First-principles data

IrPdGe2 (space group Pmn21), (100) surface, 5.4 Å film | SevenNet-l3i5 (machine-learned potential) | surface energy: 0.9 J/m2
triclinic IrTe2, Sb on the Te site (site 3 of 5), 1 of 30 replaced | TM | density of states within about 0.4 eV of the Fermi level: 0.438 states/eV per atom
ScY3Mg2(101) surface (space group #123), slab thickness = 3.5 Å | r2SCAN+SOC | density of states within about 0.2 eV of the Fermi level: 2.165 states/eV per atom
NbTa2AsP2(010) surface (space group #38), slab thickness = 19.9 Å | vdW-DF3-opt1 | work function: 4.5 eV
ordered GeSe0.25Te0.75 (space group #6), neutral Te monovacancy (site 2 of 2), 32-atom supercell | DFT (r2SCAN) | mean outward shift of the defect site's first shell of neighbours: -0.327 Å | largest shift of a host atom: 0.917 Å
SnHf2Ca3N6 (space group #12) | LAK | hole mass (harmonic mean over directions): 0.499 m_e
Sr2Ni2Sn2N (space group C2/m) | hybrid DFT (HSE06) | density of states within about 0.2 eV of the Fermi level: 0.397 states/eV per atom
InZn6SrBa (space group #156) | SevenNet-l3i5 (machine-learned potential) | volume: 23 Å³/atom
CuPd3Fe (space group #63) | r2SCAN+rVV10 | density of states within about 0.2 eV of the Fermi level: 0.454 states/eV per atom | spin polarisation near the Fermi level: -41.10 % | largest spin moment on one atom: 3.520 μB
Mg5In2Ga (space group C2/m), neutral Ga vacancy, 32-atom cell, from the pure elements | r2SCAN+SOC (remark: doubtful: it includes the strain energy of another functional's geometry) | defect formation energy: 1.5 eV
MoTaB, thin (001)-oriented layer, thickness t ≈ 8 Å (ordered-cell indices) | vdW-DF3-opt1 | density of states within about 0.2 eV of the Fermi level: 0.703 states/eV per atom
MnTlCl3(010) surface (space group #62), slab thickness = 5.6 Å | DFT (r2SCAN) | electron affinity: 3.4 eV